Calculated properties

Ti2Al (I4/mmm), Zn substituting for Al, 1 in 9
functional: r2SCAN
ΔE_sub: 0.3 eV